LiMgAlH₆ [P321]; r2SCAN meta-GGA; ΔE_f: -0.25 eV/atom; vs experiment: formation enthalpy -186.4 kJ/mol